[r2SCAN] La₃Ga₂Ge₂ in C2/m, #12: plasma frequency = 2.73 eV, rms Fermi velocity = 3.77 ×10⁵ m/s, resistivity times mean free path = 26.8 ×10⁻¹⁶ Ω m², lowest plasma frequency = 2.47 eV, highest plasma frequency = 2.91 eV, resistivity times mean free path along best axis = 24.7 ×10⁻¹⁶ Ω m²
[r2SCAN] NaAmW2O8 in I-4: net moment = 0.50 μB per atom